removal of one neutral bromine atom from a free, rearranged SbHBr2⁺ ion to leave SbHBr⁺ by ωB97M-V//ωB97X-D3(BJ) (remark: not checked against measurements) → dissociation energy D_0 1.97 eV
the gas-phase ion-pair formation e⁻ + SnH2(PH3) → SnH2⁻ + PH3⁺ + e⁻ by CCSD(T)//ωB97X-D3(BJ) (remark: not checked against measurements) → thermochemical reaction threshold ΔE(0 K) 9.22 eV
2H-AlN, oxygen interstitial defect, lowest-energy structure taken separately for each charge by DD-r²SCAN (remark: not checked against measurements) → transition level ε(0/2-) measured from the VBM 3.81 eV, pressure coefficient of the (0/-2) charge transition level with respect to the valence band edge 5 meV/GPa, d[EC − ε(0/-2)]/dP 39 meV/GPa
polar orthorhombic (Pca21) HfO2 with Ca on 6.25% of the cation sites and compensating vacancies on 3.12% of the O sites, (001) film, 0% epitaxial strain, one Hf30Ca2O62 SQS supercell by r²SCAN+rVV10 → effective coordination number around Ca 5.9, mean Ca bond length 2.303 Å, effective coordination number around Hf 6.6, mean Hf bond length 2.124 Å, effective coordination number around O 3.4, mean O bond length 2.128 Å
Mo(110), with half a layer of O in threefold hollows (2×1), C atom (bonded to 2 H, C and Al; C-C 1.53 Å, C-Al 1.97 Å) of intact adsorbed AlEt3, coverage 0.89 per nm² by r²SCAN on r²SCAN+rVV10 geometries (remark: at best metastable, as a reacted form is lower) → Bader atomic charge q(C) in the electronic ground state -0.64 e, C Bader charge (core-hole state, incl. hole charge) -1.28 e, screening electrons gained by the adsorbate with the core hole (Bader count, which overstates charge transfer) 0.38
Mo/N-terminated β-Mo2N(001) with adsorbed CH3CHCH2 by rev-vdW-DF2 (remark: this method missed its lab check on binding energies) → Gibbs free energy change on adsorption (harmonic) at 200 °C and 10 Pa -0.22 eV, Gibbs free energy change on adsorption (harmonic) at 300 °C and 10 Pa 0.07 eV, Gibbs free energy change on adsorption (harmonic) at 400 °C and 10 Pa 0.35 eV
a-Si3N4 with 4.3 NH2/nm² and 4.3 NH/nm², reaction ZrCl4 → ZrCl3* + Cl*, A = 1.16 nm² per cell by ωB97M-V//r²SCAN+rVV10 (remark: not checked against measurements; its edge-sharing tetrahedra may be unusually reactive; one patch of a glass that a learned potential made; other bonds change too; the slab has a lower form) → ΔEr for forming the adsorbed products from the non-interacting reactants -2.09 eV
threefold-coordinated Si with a dangling bond and three Si neighbours near the interface of SiO2 with Si0.75Ge0.25(001) pseudomorphically strained to Si, 0.8 Å into the Si0.75Ge0.25 from interface 2, total charge 0, reaction: Si• + NH3 → Si-NH2 + H by HISS (remark: one path at one site in one model; the bonds that change differ from those named; the released atom ends up bonded, not free; the products have a lower arrangement; not checked against measurements) → reverse barrier 0.92 eV, reaction energy ΔEr (EFS − EIS) 0.95 eV